Compound  Symmetry  System  Functional  Remark  Result  experiment
SrMg2F6  P-31m  -  DFT (PBEsol)  doubtful  hole eff. mass (directional harmonic avg.) 5.708 m₀  -
Ta-Nb-W-Mo compound Ta₂NbW₂Mo₄  C2/m, #12  -  PET-OMat-S (machine-learned potential)  -  lowest Γ-point phonon frequency excluding acoustic modes (imaginary reported as negative) 111.4 cm⁻¹  -
Fe₅Co₆Si (iron cobalt silicide)  Immm, #71  (001) facet, 5.9 Å thin film  HSE06 hybrid DFT  -  mean density of states in a window of roughly ±0.2 eV centred on EF 0.134 states/eV per atom; spin polarization ratio near the Fermi energy 52.43 %; maximum local spin moment 3.418 Bohr magnetons  -
Co-Ag-Cu compound CoAgCu₂  R3m, #160  (112̄0) facet, 3.9 Å thin film  PBEsol+DMFT  -  largest screened d-shell local moment in the paramagnetic phase 1.688 Bohr magnetons; largest instantaneous d-shell magnetic moment 1.875 Bohr magnetons; mass enhancement factor 6.056  -
rhombohedral Bi₂Te₃  -  Se substitutional on Bi (SeBi), 12.5% Se substitution  LAK  -  calculated widest band gap in the vicinity of the Fermi level 0.363 eV; calculated energy gap between occupied and unoccupied states 0.000 eV  undoped Bi2Te3 (R-3m): band gap = 0.15 eV (0 K)
Se (111)  Pm3̄m, #221  6.4 Å thin film  DFT (PBEsol)  -  mean density of states in a window of roughly ±0.2 eV centred on EF 0.665 states/eV per atom  -
Nb-Rh compound NbRh₃  Pm3̄m, #221  Ca substitutional on Nb (CaNb), 12.5% Ca substitution  DFT (PBEsol)  -  mean density of states in a window of roughly ±0.4 eV centred on EF 0.692 states/eV per atom  -
Rh₆SnSb (rhodium tin antimonide)  Fm3̄m, #225  neutral missing Sn atom (VSn), 32-site supercell, all Δμ = 0 relative to the elemental phases  MACE-MPA-0 (machine-learned potential)  -  E_form 3.4 eV  -
Ti2PdSi2  P4/mbm  -  HSE06 hybrid DFT  -  mean density of states in a window of roughly ±0.4 eV centred on EF 0.363 states/eV per atom  -
AsSb₂Se₂  C2/m, #12  ultrathin sheet, layer number N = 1  PBEsol+D3(BJ)  -  E_vac − E_VBM 4.1 eV  -
U-Pt compound UPt  Cmcm, #63  (001) facet, 9.9 Å thin film  PBEsol+SOC  -  mean density of states in a window of roughly ±0.2 eV centred on EF 2.616 states/eV per atom; maximum local spin moment 1.498 Bohr magnetons; max. abs. orbital moment on a single atom 1.362 Bohr magnetons  -
Cd₂PSb₃Sn₂  C2, #5  neutral missing P atom (VP), 32-site supercell, all Δμ = 0 relative to the elemental phases  MACE-MPA-0 (machine-learned potential)  -  E_form 0.8 eV  -